Calculated properties

Calculations on a surface Ga atom (bonded to 3 N, and to Cl of the adsorbate; 1.9 Å below the adsorbate-free surface's top heavy atom) beside reacted SiMe3Cl (split into C3H10OSi (with OH from the slab, with no bond to the surface) and Cl (on Ga)) on (0001) face of GaN with three quarters of its outermost gallium atoms bound to OH and the remainder to H2O (adsorbate coverage of 0.95 per nm²) with r2SCAN ΔSCF on r2SCAN+rVV10 geometries (remark: its lab check passed, but had no case like this; the slab has an unscreened polarization field; the surface is metastable, as it has a lower form; other products may be lower) yield a final-state (screening) part of the Ga 2p3/2 shift (relative to the substrate's own line) of 0.14 eV.